With LC-ωPBE-D3(BJ)/SMD//B3LYP-D4, we obtain for cleavage of Si-C in SiF3-CH2OH(aq) under acid hydrolysis by H3O⁺, cluster model of an as-deposited or plasma-exposed low-k dielectric film (3 additional explicit H₂O, etchant at 1 mol L⁻¹, associative reaction path) (remark: this method missed its lab check; probably too high, as the hydronium must stay beside the bond) a Gibbs free energy of the reactant complex relative to the separated reactants at 25 °C of 35.4 kJ mol⁻¹, a G(TS1) − ΣG(isolated reactants) at 25 °C (Si–O bond formation and 2 H transfers) of 61.3 kJ mol⁻¹, a Gibbs free energy of the intermediate (adduct) relative to the separated reactants at 25 °C of 40.9 kJ mol⁻¹, a Gibbs energy of the second transition state relative to the separated reactants, Si–O forms, Si–C breaks and H transfer, 25 °C of 166.6 kJ mol⁻¹ and a Gibbs free energy change from the separated reactants to the product complex at 25 °C of -62.4 kJ mol⁻¹.
With r2SCAN ΔSCF on r2SCAN+rVV10 geometries, we obtain for a Cl atom (bonded to 3 Pd of the surface; one of 2 alike) of reacted Si2Cl6 (split into Cl3Si (on Pd), 2 × Cl (on Pd) and ClSi (on Pd)) on clean Pd(111) surface (adsorbate coverage of 0.95 per nm²) (remark: its lab check passed, but had no case like this; other products may be lower) a Cl 2p3/2 binding energy (referenced to the Fermi level, calibrated to one measured line) of 197.87 eV.
Calculations on a surface Ta atom (bonded to 5 N, and to F of the adsorbate; 0.6 Å below the adsorbate-free surface's top heavy atom; one of 3 alike) beside intact adsorbed WF6 on clean cubic TaN(100) in a distorted geometry (adsorbate coverage of 0.65 per nm²) with PBEsol ΔSCF on r2SCAN+rVV10 geometries (remark: its lab check passed, but had no case like this; the thin slab distorts; the surface is metastable, as it has a lower form; a lower magnetic state wasn't used; the slab is probably too thin, so it may be 0.4 eV off; a bond of the surface opens) yield a Ta 4f7/2 chemical shift referenced to the substrate's own Ta 4f7/2 line of 0.04 eV.
Calculations on the reaction C2H2(g) → C2H2* (addition to dangling bonds; one C atom bonds to the bare site) at a bare C atom on otherwise H-terminated C(110) diamond surface (a neighbouring C is H-terminated, 1.07 nm² supercell) with HSE06-D3(BJ)//r2SCAN+rVV10 with a CCSD(T) cluster correction (remark: r2SCAN+rVV10 missed its lab check on barriers) yield an activation energy from the adsorbed state of 0.63 eV, an ETS relative to the separated reactants of 0.39 eV, a backward energy barrier of 0.84 eV and an overall barrier Eb (biggest climb from any state to a downstream state in the energy diagram) of 0.63 eV.
With HSE06, we obtain for the H_i defect in germanium (Ge) (at the measured lattice, charge 0, spin 1/2, about D3d symmetry, nucleus: Ge with 1 H at 1.68 Å and 3 Ge at 2.41 to 2.42 Å, with the most spin, mean of 2 alike) (remark: this charge is never the stable one; probably depends on the cell's size; the isotropic part lacks core polarization) a smallest-magnitude principal value of the ⁷³Ge hyperfine tensor of -55.7 MHz, a ⁷³Ge principal hyperfine coupling constant of intermediate magnitude of -55.7 MHz and a principal component of A(⁷³Ge) with the largest absolute value of -87.1 MHz.
With r2SCAN+rVV10, we obtain for a free-standing (-111) slab of monoclinic (P21/c) HfO2 with 6 cation layers (with 2 H2O taken up on each face, doped with 1 Ti for Hf per 44 Å² cell, dopants in the second cation layer) (remark: not checked against measurements) a ⟨ECoN⟩ of Ti of 6.0, an average Ti–ligand distance in the first coordination shell of 2.017 Å, an average Bader charge on the titanium atoms of 2.35 e and a mean per-bond change in bond vector at large distances from the dopants of 0.01 Å.
Calculations on a surface Ga atom (bonded to 3 O, and to N of the adsorbate; 0.1 Å below the adsorbate-free surface's top heavy atom) beside intact adsorbed aniline on bare (010) β-Ga2O3 (adsorbate coverage of 0.73 per nm²) with HSE06 ΔSCF on r2SCAN+rVV10 geometries (remark: its lab check passed, but had no case like this; the surface is metastable, as it has a lower form) yield a Ga 2p3/2 chemical shift referenced to the substrate's own Ga 2p3/2 line of -0.16 eV.
With HSE06 ΔSCF, we obtain for a Si atom (bonded to 1 H at 1.49 Å and 3 O at 1.60 to 1.63 Å; bonded to the added H; 1.3 Å into the amorphous SiO2 from the interface) at an O vacancy with added H (charge +1; at the interface) in a stack of amorphous SiO2 with an amorphous HfO2 overlayer (remark: atoms' shifts narrowly missed their lab check; one small model of the interface; the frozen core made Si's shifts 12% too large in test molecules) a Si 2p binding energy shift relative to the average inside the defect-free amorphous SiO2 of 0.37 eV.
Calculations on a Ga atom (bonded to 4 O; 3.28 Å from the defect) at an O vacancy holding one H (charge +1; as H on metal; the missing O was bonded to 2 Ga and 2 Zn; nearest metals Ga at 1.7 Å, Ga at 2.2 Å, Zn at 2.5 Å, Zn at 2.5 Å and Zn at 2.9 Å) in Ga-Zn-O in the amorphous phase (Ga:Zn at. ratio 2:1) with r2SCAN (remark: such values missed their lab check; a learned potential made the glass; the sign means little, as η is near 1) yield a ⁷¹Ga quadrupolar coupling constant C_Q of -11.6 MHz and a quadrupolar asymmetry parameter ηQ of 0.97.
With r2SCAN, we obtain for an O atom (bonded to 3 In and 1 Zn at 2.08 to 2.19 Å) in In-Zn-O in the amorphous phase (In:Zn at. ratio 1:1) (defect-free, melt-quenched sample 7) (remark: such values missed their lab check; a learned potential made the glass) a C_Q (e²qQ/h) of ¹⁷O of 3.38 MHz and a quadrupolar asymmetry parameter ηQ of 0.30.
With PBEsol on r2SCAN geometries, we obtain for an interstitial Ni atom in Si-rich hydrogenated amorphous silicon nitride (a-SiN:H) containing 13 at.% H (ground-state site in each structural model, averaged over models) (remark: not checked against measurements; the glass is a bond-switching model; charge or spin leaves the guest in some cells) an ε(0/1−) − Ev of 1.85 eV.
With r2SCAN, we obtain for diffusion of the interstitial C along the coincidence interface of RuAl(110) with Ta-terminated WC-type TaN(0001) (near-coincidence 6:10 cell, rotated through 24.7°, TaN layer under 1.6% and -0.5% in-plane strain) (remark: this method missed its lab check; an idealized interface) an energy of the defect at the boundary minus that of the same defect in bulk RuAl of -1.26 eV.
Calculations on hydrolytic Si–N scission by the acid H3O⁺(aq) in a Si(NH2)3-NH2 cluster representing silicon nitride (6 additional explicit H₂O, etchant at 1 mol L⁻¹, associative reaction path) with LC-ωPBE-D3(BJ)/SMD//B3LYP-D4 (remark: this method missed its lab check) yield a Gibbs free energy change from the separated reactants to the product complex at 25 °C of -157.0 kJ mol⁻¹.
With RPBE on r2SCAN geometries, we obtain for interstitial V in amorphous WSi2 (starting positions at the largest voids, after relaxation, mean over sites) (remark: the same calculation in r2SCAN missed its lab check; a learned potential made the glass; single hops understate the barrier to diffusion) an energy barrier of the most facile single hop of 1.30 eV and an E_sol(TS) of the lowest-barrier hop, ref. bulk V of 0.69 eV.
With r2SCAN+rVV10, we obtain for an N atom (in H3N2; bonded to H and N, and to Ga of the surface) of the adsorbed product of the step N2H4 → NHNH2* + H* (N2H4 dissociates at a bond to H) on clean GaAs(110) slab (adsorbate coverage of 0.74 per nm²) (remark: the product may have lower forms) a bond distance R(N–H) of 1.02 Å, a bonded N–N distance of 1.47 Å, a length of the N-Ga bond to the substrate of 1.95 Å and a height relative to the topmost heavy atom of the surface before adsorption of 1.2 Å.
Calculations on an O atom (bonded to 1 In and 2 Zn; 2.53 Å from the defect) at an O vacancy with two H 4.1 and 4.2 Å away (charge 0; as two H on metals; the missing O was bonded to 4 In; the metals nearest to the vacant site are In at 2.3 Å, In at 2.6 Å, In at 2.6 Å, In at 2.8 Å and Zn at 3.0 Å) in In-Zn-O in the amorphous phase (In:Zn at. ratio 1:2) with LAK on r2SCAN geometries (remark: such values missed their lab check; a learned potential made the glass) yield a C_Q (e²qQ/h) of ¹⁷O of 3.87 MHz.
Calculations on SiH2Cl2(ad) → SiH2Cl(ad) + Cl(ad) on Ni/Si-terminated NiSi(111) precovered with CO at 8.6 × 10¹⁴ cm⁻² (in-plane cell area 1.16 nm²) with optB88-vdW//rev-vdW-DF2 (remark: not checked against measurements; the surface itself rearranges; the layer rearranges into a higher form than its reference, and a lower one may exist) yield an energy of reaction with all species adsorbed separately of -0.19 eV.
With r2SCAN ΔSCF on r2SCAN+rVV10 geometries, we obtain for an N atom (in C4H13N2Si; bonded to 2 C and Si) of reacted SiH(NMe2)3 (split into C4H13N2Si (on Ga and N) and C2H6N (on Ga)) on clean GaN(10-10) slab (adsorbate coverage of 1.01 per nm²) (remark: its lab check passed, but had no case like this; other products may be lower) a binding energy Eb of the nitrogen 1s level with respect to the vacuum level of the surface without adsorbates (calibrated to one measured line) of 403.70 eV, a N 1s chemical shift referenced to the substrate's own N 1s line of 1.91 eV, a N 1s XPS shift due to initial-state effects, measured from the substrate's own peak of 0.42 eV and a N 1s core-level shift from the substrate line (final-state part only) of 1.49 eV.
Calculations on fluorine interstitial (F_i) in a-In-Ga-Zn-O with In:Ga:Zn = 2:3:1 (site where it relaxes to a fluoride ion in the -1 charge state, F coordinated to Ga (1.96 Å) and Zn (2.04 Å), Fermi level at the CBM, relative to ½F2) with r2SCAN (remark: a learned potential made the glass; not checked against measurements; one site in one model; includes a lasting rearrangement of the glass) yield an E_f (q = -1) of -2.67 eV.
Calculations on a single Na adatom on bare α-quartz SiO2(0001), closed by siloxane bridges with PBEsol (remark: the same calculation in r2SCAN+rVV10 missed its lab check on barriers; the search for paths was incomplete; a saddle lies slightly off the traced path) yield an adatom migration barrier for hopping in the most favorable direction of 0.154 eV and a hopping diffusion barrier along the second easiest direction of 0.154 eV.
Calculations on the reaction LaCl3(py)* + pyridine(g) → LaCl3(py)2* (py = pyridine) at a top La atom (originally bonded to 6 O) on unfunctionalized hexagonal La2O3(0001) (surface area of 1.20 nm² per cell) with HSE06-D3(BJ)//r2SCAN+rVV10 (remark: not checked against measurements; a state may be metastable) yield a ligand-uptake reaction energy of -0.13 eV.
Calculations on the Mg_Si defect in 3C-silicon carbide (3C polytype, charge +1, spin 3/2, about Td symmetry, nucleus: Mg with 4 C at 2.13 Å, part of the defect, 2.13 Å from the atom with the most spin) with HSE06 (remark: the isotropic part lacks core polarization) yield a magnesium-25 hyperfine interaction along the principal axis of weakest coupling of 12.0 MHz, a principal value of A(²⁵Mg) with the second-largest magnitude of 12.0 MHz and a largest-magnitude ²⁵Mg A-tensor eigenvalue of 12.0 MHz.
With r2SCAN+rVV10, we obtain for the band of the O-H stretch of OH bonded to Hf and In (one mode per cell) at the reacting site after the step O-HfCl3* + H2O → O-HfCl2(OH)* + HCl (earlier: HfCl4 binds at O-H and loses Cl as HCl) on amorphous InGaZnO4 with 6.9 OH per nm² (1.2 nm² cell) (remark: one small patch, and a learned potential made the glass; other bonds also changed, which the equation doesn't show; the product may have lower forms) a mean bond length ⟨r⟩ of the stretching bonds of 0.965 Å and a bond-projected interatomic force constant in Cartesian coordinates of 48.5 eV/Å².
With RPBE//rev-vdW-DF2, we obtain for the surface reaction (CH3)3CN_ad → CH3C(CH2)(CH3)N_ad + H_ad on Si-terminated MoSi2(112) (tetragonal phase) in the presence of 7.3 coadsorbed N per nm² (in-plane cell area 1.24 nm²) (remark: the surface itself rearranges; an adsorbed state may be short-lived; the layer has a lower arrangement that the search missed; may include a further rebuilding of the surface) an energy barrier for the surface reaction from the adsorbed initial state of 1.87 eV.
With HSE06 ΔSCF, we obtain for a Si atom (bonded to 3 O at 1.59 Å and 1 Cl at 2.12 Å; bonded to the added Cl; 1.8 Å into the amorphous SiO2 from the interface) at an O vacancy with added Cl (charge +1; 0.4 Å into the amorphous SiO2 from the interface) in a stack of a-SiO2-coated a-InGaZnO4 (model structure 2) (remark: atoms' shifts narrowly missed their lab check; one small model of the interface; includes a wider rearrangement of the stack; the frozen core made Si's shifts 12% too large in test molecules) a Si 2p binding energy shift relative to the average inside the defect-free amorphous SiO2 of 1.02 eV.
Calculations on the reaction OH* + CF3COOH → O2CCF3* + H2O (surface group's replacement) on hydroxylated monoclinic ZrO2(-111), with 4.5 bridging OH per nm² (1.33 nm² cell) with ωB97M-V//r2SCAN+rVV10 (remark: not checked against measurements; a barrierless path may exist; a higher saddle may lie on the way; a lower path may exist; the product isn't quite the equation's; the saddle covers only a later part of the step; the saddle covers only part of the step) yield an activation energy of the reverse reaction starting from the adsorbed products of 0.25 eV.
Calculations on the reaction SiH3* → SiH2* + H* (further dissociation; following SiH3(NiPr2) → SiH3* + NiPr2*; the grafted Si is bonded to one O of the surface) on bare (-111) surface of monoclinic HfO2 (in-plane supercell area of 1.31 nm²) with r2SCAN+rVV10 (remark: not checked against measurements) yield a reaction energy of 0.67 eV and a reaction energy (to the product, at the best site found) of -0.17 eV.
Calculations on the (112) symmetric tilt grain boundary about the [1-10] axis in θ-CuAl2, with Zn replacing Cu (solute coverage 1.21 atoms/nm²) with r2SCAN (remark: may include another fault beside the boundary; a lower structure may exist) yield a minimum Zn-Cu distance of 2.44 Å, a minimum Zn-Al distance of 2.50 Å and a grain boundary expansion relative to the clean boundary, measured along the boundary normal of 0.04 Å.
Calculations on a surface Pt atom (bonded to 9 Pt, and to Cl of the adsorbate; level with the adsorbate-free surface's top heavy atom; one of 3 alike) beside the adsorbed product of the step TiCl4 → TiCl3* + Cl* on bare Pt(111) (coverage 0.94 per nm²) with RPBE ΔSCF on r2SCAN+rVV10 geometries (remark: its lab check passed, but had no case like this; the program warned about the relaxation's electronic state; the product may have lower forms) yield a Pt 4f7/2 binding energy (referenced to the Fermi level, calibrated to one measured line) of 70.91 eV and a Pt 4f7/2 chemical shift referenced to the substrate's own Pt 4f7/2 line of -0.15 eV.
Calculations on the added Fe atom (originally bonded to 4 Fe) carrying 2 Cl and 1 PMe3 on Fe(110) with an adatom (surface area of 1.44 nm² per cell) with r2SCAN+rVV10 (remark: a ligand lies nearer to the terrace than to the adatom; a state may be metastable) yield a Bader partial charge on the iron atom of 0.48 e, a total net charge on the ligands (Bader) of -1.21 e, a displacement of the Fe atom toward the vacuum of 0.11 Å, a shortest bond distance from the Fe atom to the surface of 2.35 Å and a number of surface atoms still bonded to the Fe atom of 3.
Calculations on gaseous TiO(OH) (name: hydroxooxotitanium) with G0W0@ωB97X-D3(BJ)//ωB97X-D3(BJ) (remark: not checked against measurements) yield a binding energy of the occupied level numbered 7 from the HOMO, degenerate sets counted once of 29.5 eV.
Calculations on Ge-Ge bond breaking in Ge(OH)-Ge by HF2⁻ in water, corner site, ten-atom Ge cage with H termination, (111)-face cluster model (3 additional explicit H₂O, etchant at 1 mol L⁻¹, associative reaction path) with ωB97M-V/C-PCM//B3LYP-D4 (remark: this method missed its lab check; the change with temperature is unreliable; ωB97M-V's barriers for Ge and SiGe are far above those from measured etch rates) yield a log10 of the reaction rate per bond in 1/s from the Eyring equation at 80 °C with 1 M etchant of -9.6.